Relaxed structures from a DFT study of Au on Sb's site in BiSbTe3 (P2/m)

They can include metastable forms and reference structures, such as a clean host or a free molecule. Learned potentials proposed many of the starting structures, and made any amorphous part.

A periodic cell (AuBi10Sb9Te30), relaxed in r2SCAN+rVV10:
50
Lattice="-7.5259 8.6777 0.0044 5.0161 4.3389 10.3884 2.5098 8.6777 -10.3928" pbc="T T T"
Sb 1.296 10.858 -8.446
Bi -2.531 13.09 -8.329
Te 0.107 8.692 -6.687
Te 0.164 13.085 -6.74
Te 3.723 10.853 -6.648
Te -3.745 15.246 -6.545
Te -1.354 10.851 -3.909
Te -1.17 6.513 -3.792
Te -1.216 15.204 -3.773
Te -5.119 13.067 -3.736
Te 2.281 8.929 -3.459
Te 2.282 12.766 -3.473
Bi -2.521 8.712 -2.184
Bi -2.517 12.935 -2.142
Sb 1.263 6.547 -1.961
Sb -6.289 10.846 -2.05
Bi 5.002 12.981 -1.993
Sb 1.221 15.12 -1.999
Bi -2.508 17.332 -1.991
Au 1.183 10.838 -1.818
Te 0.112 8.859 -0.172
Te 0.131 12.807 -0.22
Te 0.002 4.32 -0.03
Te -3.741 6.518 -0.011
Te -7.509 8.681 0.01
Te -3.748 10.836 -0.038
Te -3.749 15.174 0.014
Te 3.758 15.206 -0.011
Te 0.015 17.336 0.026
Te 3.897 10.851 0.137
Sb 6.277 10.892 1.947
Bi 2.511 4.329 1.988
Sb -1.221 6.51 1.965
Bi 2.508 8.64 2.028
Bi -5.024 8.679 2.036
Sb -1.221 10.841 1.983
Bi 2.539 13.029 2.029
Sb -1.218 15.225 2.094
Te 5.121 8.634 3.703
Te -2.377 8.663 3.658
Te 1.237 10.846 3.744
Te -2.421 12.976 3.682
Te 1.204 6.454 3.772
Te 1.233 15.203 3.798
Te 3.766 6.471 6.608
Te -0.085 8.685 6.666
Te -3.741 10.821 6.65
Te -0.144 12.996 6.653
Bi 2.511 8.673 8.326
Sb -1.276 10.793 8.374

A periodic cell (AuBi10Sb9Te30, charge +2), relaxed in r2SCAN+rVV10:
50
Lattice="-7.5259 8.6777 0.0044 5.0161 4.3389 10.3884 2.5098 8.6777 -10.3928" pbc="T T T"
Bi -2.513 12.967 -8.393
Sb 1.215 10.9 -8.315
Te 0.052 8.66 -6.65
Te 3.686 10.835 -6.595
Te -0.017 12.901 -6.624
Te -3.862 15.199 -6.61
Te 2.524 13.199 -3.869
Te -1.188 6.533 -3.789
Te -1.183 15.181 -3.822
Te -5.074 13.049 -3.712
Te 2.309 8.841 -3.502
Te -0.92 10.839 -3.522
Bi 5.013 13.042 -2.177
Sb 1.335 15.199 -2.18
Sb 1.23 6.491 -1.965
Bi -2.475 8.674 -1.987
Sb -6.25 10.86 -2.025
Bi -2.446 13.043 -2.035
Bi -2.458 17.34 -2.033
Au 1.264 10.823 -1.883
Te 3.484 10.823 -0.278
Te 0.165 12.792 -0.241
Te -0.04 4.307 0.031
Te -3.783 6.498 0.025
Te 3.735 6.489 -0.022
Te -3.766 10.848 0.003
Te 7.481 13.004 -0.031
Te 3.753 15.188 -0.004
Te -0.003 17.371 -0.009
Te -0.08 8.529 0.141
Sb -1.275 6.518 1.985
Bi -5.051 8.718 2
Bi 2.469 8.664 2.048
Sb -1.241 10.821 1.963
Sb 6.373 10.889 2.05
Bi 2.508 12.989 2.002
Sb -1.275 15.188 2.037
Bi 2.456 4.36 2.077
Te 5.114 8.607 3.691
Te -2.458 8.681 3.67
Te -2.419 12.987 3.693
Te 1.158 15.122 3.713
Te 1.194 6.506 3.818
Te 1.207 10.825 3.764
Te 3.861 6.553 6.558
Te -0.082 8.784 6.643
Te -3.716 10.861 6.592
Te -0.045 13.06 6.716
Bi 2.53 8.675 8.289
Sb -1.3 10.877 8.437

A periodic cell (AuBi10Sb9Te30, charge -2), relaxed in r2SCAN+rVV10:
50
Lattice="-7.5259 8.6777 0.0044 5.0161 4.3389 10.3884 2.5098 8.6777 -10.3928" pbc="T T T"
Te 2.514 8.698 -10.361
Sb 1.238 10.914 -8.335
Bi -2.522 13.062 -8.308
Te 0.091 8.672 -6.664
Te 0.079 13.022 -6.687
Te 3.711 10.878 -6.572
Te -3.77 15.196 -6.583
Te -1.432 10.847 -3.819
Te -1.214 6.543 -3.735
Te 2.475 8.562 -3.718
Te 2.454 13.166 -3.674
Te -1.19 15.191 -3.73
Te -5.119 13.033 -3.638
Au 1.196 10.848 -3.288
Sb 1.265 6.549 -1.991
Bi -2.477 8.711 -2
Bi -2.497 12.976 -2.021
Bi 4.971 13.016 -1.995
Sb 1.227 15.152 -1.958
Bi -2.536 17.345 -2.019
Sb -6.305 10.837 -1.923
Te -0.014 4.343 0.05
Te 3.731 6.517 0.017
Te 0.002 8.715 0.035
Te -3.759 10.866 0.037
Te 0.031 12.985 0.023
Te 3.769 15.196 0.028
Te -0.018 17.367 0.048
Te -3.779 6.522 0.052
Te 3.784 10.867 0.055
Sb -1.191 6.638 1.911
Sb -1.187 15.104 1.895
Sb 6.192 10.832 1.955
Sb -1.217 10.856 1.983
Bi 2.505 4.37 2.066
Bi -5.065 8.685 2.087
Bi 2.546 8.713 2.073
Bi 2.508 13.039 2.06
Te -2.397 8.696 3.697
Te 5.107 8.693 3.701
Te -2.41 13.008 3.702
Te 1.133 15.186 3.749
Te 1.23 6.556 3.761
Te 1.2 10.863 3.793
Te 3.806 6.521 6.672
Te -3.747 10.854 6.664
Te -0.099 8.703 6.763
Te -0.123 13.025 6.772
Bi 2.518 8.694 8.399
Sb -1.306 10.852 8.468

A periodic cell (AuBi10Sb9Te30, charge -1, atomic moments summing to 0.7 μB), relaxed in r2SCAN+rVV10:
50
Lattice="-7.5259 8.6777 0.0044 5.0161 4.3389 10.3884 2.5098 8.6777 -10.3928" pbc="T T T"
Sb 1.274 10.879 -8.416
Bi -2.529 13.087 -8.318
Te 0.105 8.675 -6.691
Te 0.139 13.055 -6.736
Te 3.722 10.861 -6.625
Te -3.766 15.239 -6.555
Te -1.327 10.836 -3.856
Te -1.173 6.517 -3.78
Te -1.204 15.188 -3.778
Te -5.112 13.059 -3.716
Te 2.321 8.858 -3.497
Te 2.323 12.86 -3.525
Bi -2.496 8.709 -2.125
Bi -2.497 12.936 -2.116
Sb 1.275 6.552 -1.973
Sb -6.29 10.847 -2.016
Bi 4.985 12.996 -2.013
Sb 1.233 15.123 -2.01
Bi -2.515 17.325 -2.013
Au 1.162 10.839 -1.907
Te 0.109 12.849 -0.156
Te 0.07 8.795 -0.103
Te 0 4.323 -0.011
Te -3.752 6.513 0.003
Te -7.509 8.681 0.002
Te -3.749 10.843 -0.024
Te -3.749 15.17 0.011
Te 3.763 15.204 -0.003
Te 0.007 17.347 0.029
Te 3.855 10.846 0.088
Sb -1.2 6.566 1.922
Sb 6.246 10.864 1.918
Bi 2.509 4.338 2.01
Bi 2.516 8.643 2.023
Bi -5.048 8.674 2.05
Sb -1.212 10.846 1.968
Bi 2.526 13.029 2.029
Sb -1.18 15.179 2.001
Te 5.139 8.621 3.656
Te -2.381 8.668 3.653
Te 1.233 10.842 3.748
Te -2.404 12.99 3.669
Te 1.207 6.476 3.766
Te 1.22 15.187 3.785
Te 3.778 6.485 6.614
Te -3.743 10.825 6.644
Te -0.086 8.68 6.684
Te -0.128 13 6.688
Bi 2.518 8.679 8.341
Sb -1.284 10.815 8.393

A periodic cell (AuBi10Sb9Te30, charge +1, atomic moments summing to 0.6 μB), relaxed in r2SCAN+rVV10:
50
Lattice="-7.5259 8.6777 0.0044 5.0161 4.3389 10.3884 2.5098 8.6777 -10.3928" pbc="T T T"
Bi -2.511 12.989 -8.395
Sb 1.211 10.886 -8.346
Te 0.054 8.651 -6.694
Te 3.682 10.841 -6.616
Te -0.013 12.901 -6.639
Te -3.89 15.209 -6.643
Te -1.185 6.524 -3.776
Te 2.499 13.167 -3.837
Te -1.22 15.181 -3.829
Te -5.076 13.049 -3.7
Te 2.305 8.865 -3.473
Te -0.911 10.841 -3.526
Bi 5.003 13.04 -2.162
Sb 1.313 15.185 -2.17
Bi -2.477 8.677 -2.008
Sb -6.255 10.863 -2.024
Bi -2.454 13.034 -2.032
Bi -2.471 17.337 -2.032
Sb 1.237 6.501 -1.95
Au 1.266 10.82 -1.831
Te 3.533 10.827 -0.216
Te 0.149 12.788 -0.227
Te -0.03 4.318 0.019
Te -3.776 6.503 0.017
Te -3.767 10.848 0.001
Te 7.487 13.009 -0.024
Te -3.767 15.169 -0.005
Te 3.742 15.193 -0.021
Te -0.005 17.372 -0.014
Te -0.074 8.538 0.136
Sb -1.266 6.526 1.984
Bi -5.045 8.717 2.001
Bi 2.481 8.658 2.042
Sb -1.233 10.821 1.953
Sb 6.335 10.876 1.966
Bi 2.511 13.001 1.995
Bi 2.462 4.356 2.052
Sb -1.254 15.184 2.073
Te 5.123 8.62 3.681
Te -2.446 8.676 3.673
Te 1.213 10.836 3.748
Te -2.421 12.984 3.693
Te 1.2 15.145 3.743
Te 1.194 6.508 3.795
Te 3.849 6.541 6.574
Te -3.723 10.849 6.603
Te -0.084 8.764 6.659
Te -0.052 13.058 6.708
Bi 2.524 8.676 8.312
Sb -1.301 10.868 8.439

A periodic cell (AuBi20Sb19Te60), relaxed in r2SCAN+rVV10:
100
Lattice="10.0357 4.3389 -10.3972 -2.5098 13.0166 10.3928 12.5419 4.3389 10.384" pbc="T T T"
Te 7.649 4.329 -6.686
Te 11.243 6.532 -6.663
Te 6.174 6.525 -3.921
Te 13.872 6.541 -3.726
Te 9.828 4.613 -3.442
Te 9.835 8.415 -3.417
Bi 5.032 4.427 -2.174
Sb 16.313 6.514 -1.982
Bi 12.559 8.673 -1.978
Sb 8.767 10.815 -1.97
Au 8.741 6.495 -1.766
Te 7.641 4.516 -0.157
Te 7.653 8.457 -0.2
Te 3.797 2.193 -0.024
Te 3.79 6.513 -0.025
Te 15.088 8.694 0.016
Te 11.267 10.872 0
Te 7.549 13.016 0.006
Te 7.539 17.346 0.001
Te 11.442 6.517 0.142
Sb 13.842 15.191 1.948
Bi 10.062 4.349 2.042
Bi 2.511 4.359 1.987
Sb 6.307 6.511 1.976
Sb 13.82 6.513 1.986
Bi 2.518 8.677 2.011
Bi 10.068 8.674 2.027
Sb 13.842 10.855 1.983
Sb 21.348 10.854 1.989
Bi 10.045 13.046 2.036
Bi 17.568 13.012 2.027
Sb 6.34 15.215 1.974
Bi 10.041 17.408 1.984
Bi 17.576 8.647 2.077
Sb 6.306 10.88 2.052
Te 12.651 17.413 3.638
Te 5.109 4.345 3.66
Te 5.105 8.659 3.681
Te 12.628 8.685 3.686
Te 16.223 10.846 3.748
Te 5.138 12.965 3.675
Te 12.641 13.044 3.663
Te 20.152 13.009 3.683
Te 16.249 15.187 3.736
Te 1.193 6.478 3.753
Te 8.726 6.512 3.751
Te 16.37 6.484 3.804
Te 8.749 10.852 3.758
Te 8.732 15.236 3.752
Te 11.36 6.52 6.639
Te 3.842 10.846 6.64
Te 11.351 10.873 6.645
Te 3.88 15.204 6.623
Te 18.89 15.194 6.609
Te 7.462 4.351 6.711
Te 3.811 6.493 6.657
Te -0.062 8.653 6.702
Te 7.461 8.696 6.703
Te 14.951 8.688 6.673
Te 7.478 13.07 6.693
Te 14.946 13.058 6.687
Te 11.35 15.245 6.661
Te 14.994 17.372 6.723
Bi 17.571 12.963 8.226
Bi 10.045 4.343 8.359
Sb 6.262 6.504 8.405
Sb 13.801 6.523 8.374
Bi 2.52 8.681 8.365
Bi 10.035 8.678 8.366
Sb -1.252 10.835 8.389
Sb 6.276 10.865 8.384
Sb 13.779 10.866 8.392
Bi 2.54 13.039 8.356
Bi 10.047 13.039 8.354
Sb 6.263 15.231 8.412
Sb 13.799 15.199 8.424
Bi 17.587 17.335 8.365
Bi 10.041 17.392 8.404
Te 8.787 6.515 10.384
Te 5.029 8.698 10.387
Te 12.552 8.683 10.379
Te 1.267 10.867 10.385
Te 8.793 10.855 10.385
Te 5.04 13.04 10.385
Te 12.553 13.019 10.392
Te 8.805 15.201 10.407
Te 16.326 15.163 10.385
Te 12.561 17.37 10.417
Te 16.327 19.529 10.394
Sb 11.314 10.845 12.383
Bi 7.534 13.021 12.415
Sb 3.796 15.191 12.377
Sb 11.318 15.185 12.4
Bi 15.058 17.348 12.406
Te 10.117 13.002 14.083
Te 6.221 15.186 14.141
Te 13.755 15.166 14.138
Te 10.128 17.352 14.095
Te 8.846 15.189 17.035
Te 12.496 17.373 17.089

A periodic cell (AuBi20Sb19Te60, charge -2), relaxed in r2SCAN+rVV10:
100
Lattice="10.0357 4.3389 -10.3972 -2.5098 13.0166 10.3928 12.5419 4.3389 10.384" pbc="T T T"
Te 7.592 4.351 -6.712
Te 11.223 6.511 -6.646
Te 6.154 6.516 -3.868
Te 13.845 6.498 -3.791
Te 10.026 8.803 -3.762
Te 10.038 4.217 -3.746
Au 8.764 6.505 -3.3
Bi 5.058 4.381 -2.081
Bi 12.511 8.668 -2.066
Sb 16.28 6.512 -2.015
Sb 8.783 10.81 -2.035
Te 11.275 10.841 -0.052
Te 3.759 2.172 -0.01
Te 7.547 4.365 -0.009
Te 3.764 6.512 -0.013
Te 11.28 6.503 -0.005
Te 7.545 8.643 -0.027
Te 15.056 8.677 -0.027
Te 7.515 13.033 -0.019
Sb 6.305 6.514 1.944
Sb 13.723 6.509 1.876
Sb 6.332 10.751 1.863
Bi 2.503 4.341 2.02
Bi 10.025 4.356 1.993
Bi 17.518 8.641 2.033
Bi 2.513 8.691 2.001
Bi 10.023 8.666 1.983
Sb 21.325 10.817 1.98
Sb 13.796 10.852 1.964
Bi 10.025 13.011 2
Bi 17.537 13.012 2.011
Sb 6.277 15.136 2.001
Sb 13.793 15.233 1.99
Bi 10.055 17.363 2.027
Te 5.1 8.677 3.648
Te 12.602 8.674 3.643
Te 5.097 4.356 3.65
Te 1.201 6.542 3.72
Te 8.712 6.515 3.733
Te 16.235 6.514 3.747
Te 8.711 10.833 3.7
Te 16.187 10.854 3.715
Te 5.102 13.011 3.669
Te 12.602 13.008 3.664
Te 20.131 13.017 3.671
Te 8.728 15.156 3.717
Te 16.229 15.192 3.739
Te 12.61 17.354 3.665
Te 3.831 6.497 6.63
Te 11.355 6.505 6.624
Te 11.353 10.84 6.623
Te 3.833 10.858 6.618
Te 3.851 15.21 6.605
Te 11.357 15.185 6.636
Te 18.884 15.172 6.589
Te 7.455 4.331 6.689
Te -0.076 8.683 6.694
Te 7.455 8.677 6.69
Te 14.981 8.671 6.696
Te 7.453 13.01 6.693
Te 14.977 13.025 6.694
Te 14.977 17.353 6.674
Bi 2.518 8.68 8.347
Bi 2.531 13.043 8.343
Bi 10.049 13.024 8.347
Bi 17.592 12.995 8.316
Sb 6.275 15.227 8.349
Bi 17.573 17.339 8.335
Bi 10.019 17.367 8.345
Bi 10.047 4.336 8.359
Sb 6.245 6.51 8.395
Sb 13.781 6.5 8.392
Bi 10.038 8.673 8.359
Sb -1.271 10.845 8.387
Sb 13.783 10.842 8.381
Sb 6.257 10.854 8.383
Sb 13.787 15.19 8.381
Te 12.539 4.344 10.371
Te 8.78 6.509 10.379
Te 5.012 8.67 10.364
Te 12.542 8.68 10.372
Te 8.774 10.845 10.384
Te 1.256 10.857 10.363
Te 5.008 13.004 10.394
Te 12.542 13.022 10.376
Te 8.787 15.184 10.391
Te 16.308 15.203 10.365
Te 12.552 17.359 10.384
Te 16.298 19.526 10.365
Sb 3.826 15.292 12.257
Sb 11.297 10.849 12.372
Bi 7.504 13.029 12.413
Sb 11.307 15.206 12.365
Bi 15.053 17.371 12.439
Te 10.1 17.374 14.049
Te 10.101 13.027 14.064
Te 6.194 15.208 14.111
Te 13.739 15.191 14.139
Te 8.842 15.184 17.006
Te 12.481 17.36 17.074

A periodic cell (AuBi10Sb9Te30, charge -2), relaxed in r2SCAN+rVV10 with forces of up to 0.17 eV/Å left:
50
Lattice="-7.5259 8.6777 0.0044 5.0161 4.3389 10.3884 2.5098 8.6777 -10.3928" pbc="T T T"
Sb 1.239 10.896 -8.342
Bi -2.517 13.035 -8.335
Te 0.073 8.666 -6.665
Te 0.063 12.993 -6.693
Te 3.7 10.858 -6.592
Te -3.768 15.188 -6.605
Te -1.27 10.814 -3.795
Te -1.175 15.17 -3.753
Te -1.209 6.523 -3.74
Te 2.422 8.535 -3.713
Te -5.126 13.02 -3.654
Te 2.414 13.21 -3.711
Au 2.298 10.867 -2.482
Bi -2.443 8.737 -2.067
Bi -2.452 12.899 -2.105
Bi 4.99 13.032 -2.079
Bi -2.528 17.296 -2.067
Sb 1.276 6.501 -1.957
Sb -6.289 10.828 -1.941
Sb 1.245 15.185 -1.947
Te -0.024 4.321 0.046
Te -3.793 6.504 0.034
Te 3.739 6.497 0.006
Te -0.01 8.689 0.025
Te -3.763 10.854 0.01
Te 3.757 10.858 0.041
Te 0.02 12.991 0.027
Te 7.504 13.024 -0.006
Te 3.755 15.174 0.017
Te -0.044 17.368 0.043
Sb -1.19 6.623 1.898
Sb -1.17 15.102 1.913
Bi 2.509 4.36 2.045
Bi -5.05 8.684 2.044
Bi 2.563 8.692 2.021
Sb 6.232 10.838 1.994
Sb -1.208 10.852 1.962
Bi 2.49 13.015 2.047
Te 1.219 6.536 3.74
Te -2.414 8.679 3.672
Te 5.104 8.687 3.695
Te -2.419 12.989 3.687
Te 1.191 10.836 3.775
Te 1.143 15.174 3.762
Te 3.818 6.529 6.638
Te -3.739 10.832 6.635
Te -0.106 8.699 6.746
Te -0.138 13.012 6.753
Bi 2.52 8.692 8.383
Sb -1.299 10.861 8.459

A periodic cell (AuBi10Sb9Te30, charge -2), relaxed in r2SCAN+rVV10 with forces of up to 0.13 eV/Å left:
50
Lattice="-7.5259 8.6777 0.0044 5.0161 4.3389 10.3884 2.5098 8.6777 -10.3928" pbc="T T T"
Te 2.488 8.696 -10.388
Sb 1.23 10.907 -8.365
Bi -2.518 13.069 -8.294
Te 0.095 8.619 -6.663
Te 0.06 12.964 -6.667
Te 3.689 10.861 -6.595
Te -3.771 15.231 -6.527
Te -1.199 6.508 -3.755
Te -1.311 10.797 -3.832
Te -1.222 15.199 -3.779
Te -5.119 13.05 -3.675
Te 2.423 13.197 -3.737
Te 2.298 8.859 -3.465
Bi -2.464 8.732 -2.088
Bi -2.432 12.911 -2.111
Bi 4.969 13.051 -2.067
Sb 1.281 6.577 -1.965
Sb -6.278 10.876 -1.961
Au 1.814 11.163 -2.032
Sb 1.245 15.211 -2.026
Bi -2.528 17.332 -2.012
Te 0.135 12.819 -0.142
Te -3.797 6.5 0.045
Te -3.766 10.846 0
Te -3.766 15.157 0.007
Te 3.727 15.192 0.018
Te -0.014 17.343 0.037
Te -0.039 4.312 0.051
Te -0.043 8.632 0.056
Te 3.834 10.845 0.076
Sb -1.205 6.612 1.932
Sb -1.194 10.865 1.929
Sb -1.158 15.129 1.935
Bi 2.506 4.35 2.041
Bi 2.554 8.676 2.001
Sb 6.267 10.86 1.97
Bi -5.052 8.686 2.066
Bi 2.515 13.016 2.057
Te 5.141 8.603 3.645
Te 1.228 6.526 3.74
Te -2.408 8.696 3.674
Te -2.412 12.986 3.671
Te 1.201 10.825 3.754
Te 1.166 15.153 3.775
Te 3.806 6.523 6.642
Te -0.108 8.727 6.728
Te -3.766 10.844 6.65
Te -0.15 13.01 6.748
Bi 2.518 8.697 8.385
Sb -1.313 10.878 8.46

A periodic cell (AuBi10Sb9Te30), relaxed in HSE06:
50
Lattice="-7.5259 8.6777 0.0044 5.0161 4.3389 10.3884 2.5098 8.6777 -10.3928" pbc="T T T"
Te -5.005 17.356 -10.366
Sb 1.298 10.861 -8.458
Bi -2.53 13.1 -8.354
Te 0.169 13.097 -6.785
Te 0.105 8.693 -6.716
Te 3.718 10.855 -6.696
Te -3.706 15.231 -6.577
Te -1.404 10.843 -3.906
Te -1.17 6.515 -3.762
Te -5.131 13.06 -3.714
Te -1.212 15.192 -3.736
Te -1.226 19.501 -3.692
Te 2.287 8.922 -3.412
Te 2.274 12.758 -3.413
Bi -2.531 8.718 -2.192
Bi -2.534 12.916 -2.144
Sb 1.257 6.542 -1.962
Sb -6.288 10.847 -2.043
Bi 5.007 12.987 -1.969
Sb 1.219 15.118 -1.985
Bi -2.498 17.32 -1.98
Au 1.191 10.831 -1.801
Te 0.121 8.881 -0.19
Te 0.149 12.788 -0.233
Te 0 4.318 -0.023
Te -3.748 6.513 -0.006
Te 3.753 6.502 0.009
Te -3.75 10.837 -0.037
Te 3.764 15.204 -0.01
Te 0.017 17.343 0.032
Te 3.921 10.851 0.147
Sb 6.276 10.896 1.947
Bi 2.517 4.331 1.973
Sb -1.227 6.512 1.972
Bi 2.519 8.644 2.012
Bi -5.023 8.672 2.032
Sb -1.227 10.848 1.99
Bi 2.547 13.032 2.025
Sb -1.222 15.23 2.081
Te -2.364 8.669 3.627
Te 1.208 6.472 3.714
Te 5.127 8.619 3.677
Te 1.226 10.849 3.705
Te -2.415 12.981 3.657
Te 1.208 15.21 3.752
Te 3.77 6.473 6.657
Te -0.081 8.69 6.701
Te -0.155 12.998 6.678
Bi 2.51 8.678 8.346
Sb -1.264 10.79 8.371

A periodic cell (AuBi10Sb9Te30, charge -1, net moment 1 μB), relaxed in HSE06:
50
Lattice="-7.5259 8.6777 0.0044 5.0161 4.3389 10.3884 2.5098 8.6777 -10.3928" pbc="T T T"
Sb 1.272 10.883 -8.423
Bi -2.525 13.095 -8.339
Te 0.146 13.062 -6.779
Te 0.097 8.677 -6.723
Te 3.717 10.861 -6.671
Te -3.732 15.227 -6.587
Te -1.364 10.829 -3.84
Te -1.168 6.521 -3.746
Te -5.117 13.056 -3.686
Te -1.196 15.179 -3.74
Te 2.332 8.837 -3.462
Te 2.335 12.878 -3.482
Bi -2.505 8.713 -2.123
Bi -2.507 12.921 -2.107
Sb 1.274 6.548 -1.975
Sb -6.289 10.847 -2.01
Bi 4.987 13.003 -1.994
Sb 1.236 15.118 -2.004
Bi -2.511 17.315 -2.003
Au 1.147 10.829 -1.91
Te 0.123 12.836 -0.168
Te 0.065 8.786 -0.094
Te -0.002 4.319 -0.005
Te -3.755 6.507 0.01
Te 3.759 6.5 0.009
Te -7.505 8.676 0.012
Te -3.75 10.842 -0.024
Te 3.772 15.201 -0.002
Te 0.013 17.353 0.039
Te 3.876 10.848 0.1
Sb -1.212 6.568 1.924
Sb 6.243 10.871 1.914
Bi 2.513 4.34 1.996
Bi 2.513 8.648 2.006
Bi -5.047 8.669 2.042
Sb -1.212 10.849 1.963
Bi 2.526 13.032 2.018
Sb -1.192 15.189 2.002
Te 5.143 8.613 3.628
Te -2.37 8.673 3.621
Te -2.401 12.989 3.641
Te 1.207 6.489 3.71
Te 1.22 10.848 3.708
Te 1.201 15.191 3.737
Te 3.788 6.489 6.662
Te -0.08 8.687 6.717
Te -3.734 10.828 6.692
Te -0.139 13.003 6.719
Bi 2.516 8.681 8.358
Sb -1.278 10.812 8.396

A periodic cell (AuBi10Sb9Te30, charge -2), relaxed in HSE06:
50
Lattice="-7.5259 8.6777 0.0044 5.0161 4.3389 10.3884 2.5098 8.6777 -10.3928" pbc="T T T"
Sb 1.234 10.922 -8.336
Bi -2.52 13.075 -8.31
Te 0.081 8.669 -6.693
Te 0.076 13.008 -6.713
Te 3.707 10.875 -6.615
Te -3.772 15.202 -6.612
Te -1.447 10.846 -3.8
Te -1.204 6.545 -3.702
Te 2.494 8.539 -3.717
Te 2.469 13.173 -3.656
Te -1.184 15.183 -3.692
Te -5.121 13.038 -3.608
Au 1.198 10.837 -3.274
Sb 1.276 6.544 -1.997
Bi -2.482 8.709 -1.995
Bi -2.508 12.968 -2.01
Bi 4.977 13.022 -1.981
Sb 1.236 15.152 -1.967
Bi -2.528 17.336 -2.013
Sb -6.31 10.833 -1.918
Te 0.015 0.016 0.026
Te 3.725 6.523 0.02
Te -3.76 10.868 0.036
Te 0.012 13.023 0.048
Te 3.776 15.197 0.03
Te -0.017 4.343 0.052
Te -3.782 6.514 0.054
Te -0.028 8.688 0.058
Te 3.814 10.871 0.068
Te -0.017 17.37 0.058
Sb -1.19 6.653 1.904
Sb 6.18 10.831 1.948
Sb -1.18 15.107 1.891
Sb -1.221 10.861 1.985
Bi 2.507 4.373 2.052
Bi -5.072 8.678 2.075
Bi 2.548 8.712 2.068
Bi 2.51 13.044 2.053
Te 1.224 6.56 3.723
Te -2.393 8.699 3.661
Te 5.101 8.707 3.671
Te -2.407 13.009 3.665
Te 1.133 15.181 3.716
Te 1.196 10.87 3.755
Te 3.81 6.522 6.709
Te -3.738 10.849 6.7
Te -0.099 8.699 6.791
Te -0.133 13.023 6.807
Bi 2.519 8.694 8.409
Sb -1.304 10.847 8.469

A periodic cell (AuBi10Sb9Te30, charge +1, net moment 1 μB), relaxed in HSE06:
50
Lattice="-7.5259 8.6777 0.0044 5.0161 4.3389 10.3884 2.5098 8.6777 -10.3928" pbc="T T T"
Bi -2.496 12.981 -8.408
Sb 1.204 10.895 -8.337
Te 0.052 8.647 -6.726
Te 3.68 10.859 -6.653
Te -0.021 12.879 -6.65
Te -3.899 15.197 -6.696
Te 2.525 13.221 -3.852
Te -1.204 15.169 -3.786
Te -1.179 6.52 -3.737
Te -5.088 13.052 -3.672
Te -0.898 10.832 -3.463
Te 2.291 8.855 -3.433
Bi 4.999 13.05 -2.169
Sb 1.33 15.187 -2.184
Bi -2.485 8.672 -1.999
Sb -6.253 10.862 -2.03
Bi -2.45 13.031 -2.016
Bi -2.464 17.335 -2.018
Sb 1.238 6.487 -1.941
Au 1.274 10.819 -1.823
Te 3.502 10.825 -0.24
Te 0.159 12.759 -0.242
Te -0.033 4.319 0.027
Te -3.781 6.499 0.022
Te -3.759 10.845 0.006
Te 7.493 13.005 -0.02
Te -3.774 15.169 -0.014
Te 3.742 15.196 -0.008
Te -0.002 17.389 -0.014
Te -0.088 8.525 0.155
Bi 2.464 4.366 2.039
Sb -1.262 6.538 1.978
Bi -5.05 8.726 1.989
Bi 2.477 8.652 2.034
Sb -1.238 10.822 1.961
Sb 6.348 10.877 1.953
Bi 2.509 13.003 2.004
Sb -1.265 15.189 2.073
Te -2.445 8.68 3.647
Te 5.131 8.608 3.659
Te 1.212 10.825 3.717
Te -2.41 12.994 3.666
Te 1.169 15.145 3.692
Te 1.201 6.515 3.762
Te 3.858 6.547 6.602
Te -3.723 10.854 6.643
Te -0.09 8.764 6.68
Te -0.057 13.067 6.733
Bi 2.525 8.674 8.319
Sb -1.303 10.863 8.449

A periodic cell (AuBi10Sb9Te30), relaxed in DD-RSH-CAM:
50
Lattice="-7.5259 8.6777 0.0044 5.0161 4.3389 10.3884 2.5098 8.6777 -10.3928" pbc="T T T"
Sb 1.293 10.861 -8.446
Bi -2.526 13.093 -8.335
Te 0.166 13.089 -6.755
Te 0.105 8.692 -6.688
Te 3.72 10.857 -6.664
Te -3.721 15.232 -6.546
Te -1.387 10.845 -3.931
Te -1.169 6.514 -3.793
Te -1.217 15.196 -3.771
Te -5.126 13.063 -3.738
Te 2.285 12.784 -3.462
Te 2.286 8.909 -3.449
Bi -2.523 8.714 -2.196
Bi -2.525 12.926 -2.15
Sb 1.26 6.547 -1.965
Sb -6.288 10.85 -2.049
Bi 5 12.989 -1.993
Sb 1.222 15.12 -2
Bi -2.505 17.322 -1.994
Au 1.188 10.834 -1.815
Te 0.108 8.853 -0.166
Te 0.137 12.812 -0.221
Te -0.001 4.318 -0.026
Te -3.743 6.517 -0.008
Te -7.513 8.679 0.02
Te -3.749 10.835 -0.036
Te -3.764 15.176 0.014
Te 3.76 15.206 -0.01
Te 0.016 17.343 0.031
Te 3.908 10.848 0.142
Bi 2.517 4.331 1.989
Sb -1.218 6.517 1.969
Bi 2.515 8.641 2.032
Bi -5.021 8.676 2.043
Sb -1.224 10.84 1.989
Sb 6.28 10.893 1.958
Bi 2.543 13.028 2.032
Sb -1.222 15.224 2.087
Te 5.126 8.627 3.704
Te -2.366 8.661 3.652
Te 1.23 10.846 3.739
Te -2.412 12.975 3.68
Te 1.206 6.461 3.755
Te 1.219 15.207 3.788
Te 3.769 6.475 6.62
Te -0.085 8.696 6.674
Te -3.741 10.825 6.668
Te -0.154 13.001 6.657
Bi 2.51 8.676 8.329
Sb -1.269 10.794 8.371
